{"formula": "Y3MgAlS7", "sg": "P63", "xc": "r2SCAN", "energy of formation [eV per atom]": -2.04}